## GaAlAs2 (P-4m2) with Cd on 12.5% of the Ga sites (1.4×10²¹ cm⁻³), ordered alloy, periodic array of neutral dopants, at the undoped r2SCAN lattice, no spin-orbit coupling
LAK on r²SCAN geometries results
remark: not checked against measurements
unfolded spectral weight at the Fermi level: 68 %
fraction of the band's weight on cadmium at the Fermi surface: 7.5 %
band weight on replaced host atom (undoped, at FS): 2.0 %

## V-doped SiGe (F-43m, 7.3×10²⁰ cm⁻³, 3.12% of Si sites substituted), long-range-ordered alloy, regularly spaced neutral dopants, constrained to the pristine r2SCAN cell, no SO coupling
LAK on r²SCAN geometries results
remark: not checked against measurements
unfolded spectral weight at the Fermi level: 72 %
fraction of the band's weight on vanadium at the Fermi surface: 18 %
band weight on replaced host atom (undoped, at FS): 1.3 %

## P-4m2 Si₃Ge with 3.8×10²⁰ Tl atoms/cm³ occupying 3.12% of the Ge positions, long-range-ordered alloy, regularly spaced neutral dopants, constrained to the pristine r2SCAN cell, no SO coupling
LAK on r²SCAN geometries results
remark: not checked against measurements
unfolded spectral weight at the Fermi level: 63 %
fraction of the band's weight on thallium at the Fermi surface: 11 %
band weight on replaced host atom (undoped, at FS): 1.1 %

## thallium-doped Si₃Ge (P-4m2) with [Tl_Si] = 1.5×10²¹ cm⁻³ (4.17% of that sublattice), chemically ordered alloy, supercell of neutral dopants, mm2 dopant site with 2 Si and 2 Ge nearest neighbors, lattice constants from undoped r2SCAN, SOC not included
HSE06 on r²SCAN geometries results
remark: not checked against measurements; another form is close in energy, and other methods may prefer it; the band is ill-defined at some k-points
unfolded spectral weight at the Fermi level: 63 %
fraction of the band's weight on thallium at the Fermi surface: 12 %
band weight on replaced host atom (undoped, at FS): 2.8 %